DFT results

YFeCrSi2 (I-4m2), (100) surface, 7.7 Å film; DFT-r2SCAN; net magnetic moment μ 0.93 μB per atom
NbSeTe (R3m, #160); MS-B86bl; density of states within about 0.2 eV of the Fermi energy 0.953 states/eV per atom; mean carrier speed at the Fermi energy 2.224 10⁵ m/s
Y₄ScS₄ (I4/m, #87), (101) slab, d_slab = 9.1 Å; vdW-DF-cx; density of states within about 0.2 eV of the Fermi energy 0.717 states/eV per atom
Ru₇Ir₃ (P-6m2, #187); rVV10; density of states within about 0.4 eV of the Fermi energy 0.894 states/eV per atom
PtCu3 (Pm-3m), Mn substituting for Pt, 1 in 8; DFT-HSE06 (remark: doubtful: it includes the strain energy of another functional's geometry); energy of substitution 0.34 eV
Ti₂Pd₂In (P4/mbm, #127); DFT-r2SCAN; density of states within about 0.2 eV of the Fermi energy 0.712 states/eV per atom
HfZrN (P3m1, #156), (11-20) slab, d_slab = 8.1 Å; DFT-HSE06 (remark: doubtful: it includes the strain energy of another functional's geometry); surface energy per unit area 2.19 J/m^2
diantimony trisulfide (Sb₂S₃), atomically thin sheet; HSE06@PBE; electron affinity 3.95 eV
CrNi₅ (P-62m, #189), (10-10) slab, d_slab = 7.4 Å; DFT-PBEsol; mean NN distance 2.396 angstrom; slab thickness between the outermost nuclei 6.055 angstrom; shortest interatomic distance 2.382 angstrom
W2VReS8 (Pmm2), neutral V-on-W antisite (site 1 of 2), 24-atom cell, from the pure elements; SCAN+rVV10 (remark: doubtful: it includes the strain energy of another functional's geometry); ΔEf -0.38 eV
NiCu₆ (C2/m, #12); DFT-r2SCAN (remark: doubtful: it includes the strain energy of another functional's geometry); formation enthalpy 0.01 eV atom⁻¹
ordered Sn₀.₄Si₀.₆ (I-4m2, #119), neutral Sn-on-Si antisite (site 2 of 3), cell size N_atoms = 30; HISS; theoretical widest band gap in the vicinity of the Fermi level 0.794 eV; theoretical electronic gap between occupied and empty levels 0.794 eV
Mn2Fe10Pt2CoNi (Imm2); BEEF-vdW; theoretical electronic band gap 0.00 eV
TaCo₂Ni (R-3m, #166); DFT-PBEsol (remark: without LO-TO splitting); highest-frequency Γ mode without LO–TO splitting 300 cm⁻¹
Fe₂IrAl₃ (P4/mmm, #123), (110) slab, d_slab = 6.2 Å; DFT-HSE06; net magnetic moment μ 0.84 μB per atom
Pd₂AgSn (P4/mmm, #123), Pt incorporated on the Pd sublattice (next to 8 Pd and 4 Sn), 1 out of 16; DFT-r2SCAN; energy of substitution 0.09 eV